DFT results

CoFeAcB2 [I-4m2] by r²SCAN → interband ε_2 at 3 eV 11, interband ε_2 at 5 eV 7.9
AgCuSrSi2 [I-4m2] by r²SCAN → interband ε_2 at 3 eV 11, interband ε_2 at 5 eV 6.3